In6Se7 (P21/m), +2% uniaxial strain along [100] by DFT-r2SCAN -> total energy per atom referenced to zero strain 1.727 meV per atom, σ_uniaxial (tensile > 0) 1.055 GPa
tetragonal EuFe2PAs (I4mm, no. 107), ε_[100] = -0.8%, uniaxial by SevenNet-0 (machine-learned potential) -> total energy per atom referenced to zero strain 0.320 meV per atom, σ_uniaxial (tensile > 0) -0.788 GPa
monoclinic BaSrIn2O5 (Cc, no. 9), ε_[100] = +1.5%, uniaxial by SevenNet-0 (machine-learned potential) -> total energy per atom referenced to zero strain 1.020 meV per atom, σ_uniaxial (tensile > 0) 1.280 GPa
hexagonal Pt6Ge2Si (P-6, no. 174), -2.4% biaxial (11-20) strain at constant perpendicular cell length by DFT-r2SCAN (remark: doubtful) -> total energy per atom referenced to zero strain 24.32 meV per atom
monoclinic W2Mo2S3Te5 (Pm, no. 6), ε_[100] = +0.75%, uniaxial by PET-MAD-S 1.6+D3(BJ) (machine-learned potential) -> total energy per atom referenced to zero strain 0.532 meV per atom, σ_uniaxial (tensile > 0) 0.975 GPa
monoclinic Cs2ClBr (C2/m, no. 12), +1.6% biaxial (001) strain at constant perpendicular cell length by DFT-PBE -> total energy per atom referenced to zero strain 1.656 meV per atom, half-trace of the in-plane stress tensor (compression negative) 0.393 GPa
monoclinic potassium hexabromostannate, under biaxial strain of -0.5% in the (001) plane by DFT-r2SCAN -> total energy per atom referenced to zero strain 0.092 meV per atom, half-trace of the in-plane stress tensor (compression negative) -0.062 GPa
BaCaSn2O6 (P4/mmm), -0.8% biaxial strain in the (001) plane by DFT (LDA) -> total energy per atom referenced to zero strain 2.251 meV per atom, half-trace of the in-plane stress tensor (compression negative) -3.123 GPa
monoclinic MnFe4Co3 (Pm, no. 6), ε_[001] = -0.5%, uniaxial by MEAM (force field) -> total energy per atom referenced to zero strain 0.021 meV per atom, σ_uniaxial (tensile > 0) 0.401 GPa
tetragonal Ta3NbC4 (I4/mmm, no. 139), ε_[100] = -0.75%, uniaxial by PET-MAD-S 1.6 (machine-learned potential) -> total energy per atom referenced to zero strain 1.261 meV per atom, σ_uniaxial (tensile > 0) -4.727 GPa
rhombohedral InGaPAs (R3m, no. 160), under biaxial strain of -1.2% in the (0001) plane by PET-MAD-S 1.6 (machine-learned potential) -> total energy per atom referenced to zero strain 2.959 meV per atom, half-trace of the in-plane stress tensor (compression negative) -1.647 GPa
hexagonal SnSiC2 (P63mc, no. 186), ε_[0001] = -0.5%, uniaxial by WC (remark: doubtful: it includes the strain energy of another functional's geometry) -> total energy per atom referenced to zero strain 0.266 meV per atom
zircon-type scandium phosphate (I41/amd, no. 141), under biaxial strain of -0.5% in the (001) plane by PET-OMat-S (machine-learned potential) -> total energy per atom referenced to zero strain 0.388 meV per atom, half-trace of the in-plane stress tensor (compression negative) -1.167 GPa
In3As2Sb (P1), +2.25% biaxial strain in the (010) plane by DFT-PBEsol (remark: doubtful: it relaxed to a cell whose proportions differ from the given one's by over 8%) -> total energy per atom referenced to zero strain 9.164 meV per atom, half-trace of the in-plane stress tensor (compression negative) 2.121 GPa
tetragonal potassium hexachlorostannate, ε_[001] = -3%, uniaxial by DFT-PBE -> total energy per atom referenced to zero strain 0.987 meV per atom, σ_uniaxial (tensile > 0) -0.317 GPa
HfTi3O8 (Immm), +3.6% biaxial strain in the (001) plane, other dimensions held by DFT-r2SCAN (remark: doubtful) -> total energy per atom referenced to zero strain 52.08 meV per atom
tetragonal FePtNi6 (P4/mmm, no. 123), ε_[001] = +0.75%, uniaxial by SevenNet-0 (machine-learned potential) -> total energy per atom referenced to zero strain 0.159 meV per atom, σ_uniaxial (tensile > 0) 0.595 GPa
AgMg2GaSe4 (Pmn21), +3.6% biaxial strain in the (010) plane by DFT (LDA) -> total energy per atom referenced to zero strain 14.62 meV per atom, half-trace of the in-plane stress tensor (compression negative) 2.607 GPa
orthorhombic TaW2MoP4 (Pmm2, no. 25), ε_[100] = +2%, uniaxial by SevenNet-0 (machine-learned potential) -> total energy per atom referenced to zero strain 2.165 meV per atom, σ_uniaxial (tensile > 0) 2.306 GPa
PtNiGe (Pm), +1% uniaxial strain along [001] by SevenNet-0 (machine-learned potential) -> total energy per atom referenced to zero strain 0.181 meV per atom, σ_uniaxial (tensile > 0) 0.379 GPa
rhombohedral GaAl4PAs4 (R3m, no. 160), under biaxial strain of +1% in the (0001) plane by DFT-PBE -> total energy per atom referenced to zero strain 2.214 meV per atom, half-trace of the in-plane stress tensor (compression negative) 1.520 GPa
rhombohedral CoCu5Sn6 (R-3, no. 148), under biaxial strain of +1.5% in the (0001) plane by SevenNet-l3i5 (machine-learned potential) -> total energy per atom referenced to zero strain 3.048 meV per atom, half-trace of the in-plane stress tensor (compression negative) 1.736 GPa
tetragonal InGaAl2N4 (I-4, no. 82), +2.4% strain along [100], no Poisson relaxation by PET-MAD-S 1.6 (machine-learned potential) -> total energy per atom referenced to zero strain 5.664 meV per atom, σ_uniaxial (tensile > 0) 6.413 GPa
orthorhombic Sn4SiGe5 (Imm2, no. 44), under biaxial strain of +1.5% in the (001) plane by GFN1-xTB (tight binding) -> total energy per atom referenced to zero strain 3.176 meV per atom, half-trace of the in-plane stress tensor (compression negative) 1.119 GPa
monoclinic SnGeSi (Cm, no. 8), under biaxial strain of -0.8% in the (001) plane by MACE-MPA-0 (machine-learned potential) -> total energy per atom referenced to zero strain 0.939 meV per atom, half-trace of the in-plane stress tensor (compression negative) -0.732 GPa
monoclinic RuFeS4 (P2/m, no. 10), under biaxial strain of +1.5% in the (010) plane by DFT-PBEsol -> total energy per atom referenced to zero strain 6.582 meV per atom, half-trace of the in-plane stress tensor (compression negative) 5.037 GPa
GaS, sheet, +6% uniaxial strain in its plane, at right angles to a shortest lattice vector, other dimensions held by DFT-PBE -> total energy per atom referenced to zero strain 22.93 meV per atom, uniaxial stress (tension positive) 4.192 N/m
tetragonal MoGeSi (I4mm, no. 107), under biaxial strain of -3% in the (001) plane by PET-OMAD-S (machine-learned potential) -> total energy per atom referenced to zero strain 34.48 meV per atom, half-trace of the in-plane stress tensor (compression negative) -13.78 GPa
rutile germanium dioxide, +2% biaxial (100) strain at constant perpendicular cell length by rigid-ion Morse (force field) -> total energy per atom referenced to zero strain 15.36 meV per atom, half-trace of the in-plane stress tensor (compression negative) 12.53 GPa
Na2Zn2SiSe (P4mm), +3% biaxial strain in the (001) plane, other dimensions held by DFT-PBEsol -> total energy per atom referenced to zero strain 9.823 meV per atom, half-trace of the in-plane stress tensor (compression negative) 2.650 GPa
tetragonal Ba2TiSnO6 (P4/mmm, no. 123), under biaxial strain of -0.8% in the (100) plane by DFT-r2SCAN -> total energy per atom referenced to zero strain 1.848 meV per atom, half-trace of the in-plane stress tensor (compression negative) -2.799 GPa
Ti4AlN3 (P63/mmc), +3% biaxial strain in the (0001) plane, other dimensions held by DFT-PBEsol -> total energy per atom referenced to zero strain 30.93 meV per atom, half-trace of the in-plane stress tensor (compression negative) 13.99 GPa